Simulation summary

Task: estimate the HSE06 result for InGa2AlP4 [P3m1, trigonal].
Answer: computed direct band gap 1.852 eV

Task: estimate the r2SCAN result for Te replacing P in Hg2GeSiP4 [I-4, tetragonal] (1 in 20) (remark: doubtful).
Answer: energy of substitution 1.17 eV

Q: What does PBEsol give for a neutral vacancy on the Rh sublattice in ScRhZn4 [F-43m, cubic] (24-atom cell, from the pure elements) (remark: doubtful)?
A: The E_f is 3.59 eV.

Q: What does r2SCAN give for La replacing Zr in K2Ag2ZrTe4 [C222, orthorhombic] (1 in 4)?
A: The computed largest energy gap near the Fermi level is 1.621 eV and the computed energy separation between the highest filled and lowest empty states is 0.000 eV.